Computed values

1. CoPuC2 in Amm2, (010) surface plane, 9.0 Å slab: GGA-PBEsol (remark: doubtful) electronic DOS in a window of about ±0.2 eV centered on the Fermi energy 1.825 states/eV per atom, spin polarization near the Fermi level 89.96 %, highest spin moment of any atom 4.553 μ_B
2. CrP4, film with its surfaces parallel to the (001) planes, around 11 Å in thickness: vdW-DF-cx electronic DOS in a window of about ±0.2 eV centered on the Fermi energy 0.349 states/eV per atom, spin polarization near the Fermi level 13.39 %, highest spin moment of any atom 1.230 μ_B
3. MoW2 in I4/mmm, (101) surface plane, 11.9 Å slab: DFT-LDA electronic DOS in a window of about ±0.2 eV centered on the Fermi energy 0.785 states/eV per atom
4. InPd3 in P6_3/mmc: HSE12 electronic DOS in a window of about ±0.2 eV centered on the Fermi energy 0.271 states/eV per atom
5. FeRu3Sc4 in I4/mmm, (100) surface plane, 8.9 Å slab: GGA-PBEsol electronic DOS in a window of about ±0.2 eV centered on the Fermi energy 1.119 states/eV per atom, highest spin moment of any atom 2.402 μ_B
6. FeSi-type CrGe, (001) surface plane, 7.1 Å slab: GGA-PBEsol (remark: doubtful) electronic DOS in a window of about ±0.2 eV centered on the Fermi energy 0.822 states/eV per atom, highest spin moment of any atom 1.524 μ_B
7. TlVF2, film with its surfaces parallel to the (11-20) planes, film thickness ~10 Å, plane indexed on the ordered lattice: r²SCAN electronic DOS in a window of about ±0.2 eV centered on the Fermi energy 0.183 states/eV per atom, spin polarization near the Fermi level 29.91 %, highest spin moment of any atom 2.430 μ_B
8. Ni5Pt3 in P4/mmm: HSE electronic DOS in a window of about ±0.2 eV centered on the Fermi energy 0.452 states/eV per atom, spin polarization near the Fermi level -48.08 %, highest spin moment of any atom 1.232 μ_B
9. Ti3ZrC2S2 in P3m1, (11-20) surface plane, 6.5 Å slab: HSE electronic DOS in a window of about ±0.2 eV centered on the Fermi energy 0.352 states/eV per atom
10. Al7Ag3 in C2/m, (110) surface plane, 8.7 Å slab: vdW-DF-C09 electronic DOS in a window of about ±0.2 eV centered on the Fermi energy 0.312 states/eV per atom
11. ZnNi4Sc5 in P4/mmm, (110) surface plane, 4.5 Å slab: r²SCAN electronic DOS in a window of about ±0.2 eV centered on the Fermi energy 0.815 states/eV per atom
12. Co8Mo in I4/mmm, (001) surface plane, 7.0 Å slab: rev-vdW-DF2 (remark: doubtful) electronic DOS in a window of about ±0.2 eV centered on the Fermi energy 1.357 states/eV per atom, spin polarization near the Fermi level -57.98 %, highest spin moment of any atom 1.554 μ_B
13. RhAl8 in I4/mmm, (001) surface, 7.9 Å film: rev-vdW-DF2 (remark: doubtful) electronic DOS in a window of about ±0.2 eV centered on the Fermi energy 0.360 states/eV per atom
14. InPd2Th2 in P4/mbm, (100) surface plane, 11.7 Å slab: r²SCAN electronic DOS in a window of about ±0.2 eV centered on the Fermi energy 0.817 states/eV per atom
15. Al3RhCa2 in P6_3/mmc, (10-10) surface plane, 4.8 Å slab: HSE12s (remark: doubtful) electronic DOS in a window of about ±0.2 eV centered on the Fermi energy 0.783 states/eV per atom
16. W4VNb5 in P4/mmm, (101) surface plane, 9.4 Å slab: r2SCAN+rVV10 electronic DOS in a window of about ±0.2 eV centered on the Fermi energy 0.943 states/eV per atom
17. Ti2ZrHfN4 in R-3m: HSE electronic DOS in a window of about ±0.2 eV centered on the Fermi energy 0.304 states/eV per atom
18. Co3Mn2Si in Cmmm, (010) surface plane, 17.9 Å slab: HISS electronic DOS in a window of about ±0.2 eV centered on the Fermi energy 0.200 states/eV per atom, spin polarization near the Fermi level 29.27 %, highest spin moment of any atom 4.118 μ_B
19. SnMn in P6/mmm, (10-11) surface plane, 10.6 Å slab: r²SCAN electronic DOS in a window of about ±0.2 eV centered on the Fermi energy 0.560 states/eV per atom, spin polarization near the Fermi level -17.82 %, highest spin moment of any atom 4.085 μ_B
20. W5Mo in P4/mmm: r²SCAN electronic DOS in a window of about ±0.2 eV centered on the Fermi energy 0.454 states/eV per atom
21. Mn4Fe2PtNi3 in P4mm, (110) surface, 4.0 Å film: HSE electronic DOS in a window of about ±0.2 eV centered on the Fermi energy 0.282 states/eV per atom, spin polarization near the Fermi level 10.71 %, highest spin moment of any atom 4.253 μ_B
22. Ti2HfScSb2 in I4mm: r²SCAN electronic DOS in a window of about ±0.2 eV centered on the Fermi energy 0.743 states/eV per atom
23. Cu8Al in I4/mmm, (110) surface, 10.8 Å film: TM (remark: doubtful) electronic DOS in a window of about ±0.2 eV centered on the Fermi energy 0.398 states/eV per atom
24. HfSb2 in I4/mcm, (101) surface plane, 11.3 Å slab: optPBE-vdW electronic DOS in a window of about ±0.2 eV centered on the Fermi energy 0.430 states/eV per atom
25. YAuSi in P-62m, (10-10) surface, 12.0 Å film: HSE12 electronic DOS in a window of about ±0.2 eV centered on the Fermi energy 0.141 states/eV per atom
26. Ga2PtLa, film with its surfaces parallel to the (001) planes, film thickness ~9 Å, plane indexed on the ordered lattice: optB88-vdW electronic DOS in a window of about ±0.2 eV centered on the Fermi energy 0.961 states/eV per atom
27. Cu4MnSc5 in P4/mmm, (110) surface plane, 6.7 Å slab: r²SCAN electronic DOS in a window of about ±0.2 eV centered on the Fermi energy 0.888 states/eV per atom, highest spin moment of any atom 3.869 μ_B
28. Hf2CuSi4 in Cmcm, (001) surface, 5.5 Å film: r²SCAN (remark: doubtful) electronic DOS in a window of about ±0.2 eV centered on the Fermi energy 0.549 states/eV per atom
29. Y5N in R-3m, (11-20) surface, 6.9 Å film: WC electronic DOS in a window of about ±0.2 eV centered on the Fermi energy 1.316 states/eV per atom
30. Pt2MgCa2 in Immm, (100) surface plane, 4.3 Å slab: HSE (remark: doubtful) electronic DOS in a window of about ±0.2 eV centered on the Fermi energy 0.416 states/eV per atom
31. PdScSi, film with its surfaces parallel to the (11-20) planes, approximately 11 Å thick, indexed in the ordered unit cell, with Au on the outermost Pd sites: GGA-PBEsol electronic DOS in a window of about ±0.2 eV centered on the Fermi energy 0.642 states/eV per atom
32. W3Ta in Immm, (100) surface plane, 9.5 Å slab: r2SCAN+rVV10+SOC electronic DOS in a window of about ±0.2 eV centered on the Fermi energy 0.653 states/eV per atom